When La<sub>3</sub>YAl<sub>8</sub> [P3m1, No. 156] is calculated with OFR2 (remark: doubtful: it includes the strain energy of another functional's geometry), the E<sub>form</sub> is -0.5 eV per atom.

We ran mTASK on AgGeNO [Pmmn, No. 59] and found that its electronic density of states near the Fermi level (within about 0.2 eV) is 0.127 states/eV per atom.